First-principles data

At the RPBE on rescaled r2SCAN geometries level, an unsupported nanowire of diameter 0.42 nm with its axis along [110], made of tantalum nitride (Fm3̄m, No. 225) (4 atoms/cell, cell formula Ta₂N₂, competing NM state) shows an E − E_ref per 4-atom cell (ref. = spin state with local moments up to 0.33 μB and a summed moment of 0.68 μB) of 0.061 eV.